{"compound": "Nb2Pt", "space_group": "I4/mcm", "method": "PET-MAD-S 1.6 (machine-learned potential)", "modulus of rigidity (Hill average) [GPa]": 73.34, "polycrystalline Young's modulus (Hill) [GPa]": 198.1, "single-crystal elastic constant C11 [GPa]": 322.3, "single-crystal elastic constant C12 [GPa]": 159.3, "single-crystal elastic constant C13 [GPa]": 154.1, "single-crystal elastic constant C33 [GPa]": 415.1}
{"compound": "RbKAu2C4", "space_group": "P-4m2", "method": "r²SCAN", "atomic volume [Å3/atom]": 25.7}
{"compound": "RaAu2I6", "space_group": "I4/mmm", "method": "HSE06", "calculated E_gap [eV]": 0.00}
{"compound": "LaRu2In2C", "space_group": "P4/mmm", "method": "PET-OMAD-S (machine-learned potential)", "K_0 [GPa]": 137}
{"compound": "MnMo4", "space_group": "R-3m", "method": "r²SCAN", "remark": "not the ground state", "magnetic moment per atom [μB per atom]": 0.59}
{"compound": "SBr", "space_group": "Aea2", "system": "at 4 GPa", "method": "HISS+SOC", "calculated smallest valence-to-conduction band gap at the same k-point [eV]": 3.482}
{"compound": "Ba3Al4O9", "space_group": "R-3m", "method": "r²SCAN", "remark": "without LO-TO splitting", "maximum zone-center phonon frequency (no LO-TO splitting) [cm-1]": 714}
{"compound": "Li4Mg2Cd2BiSb3", "space_group": "Fmm2", "method": "PBEsol", "remark": "doubtful", "ε_s": 18.7}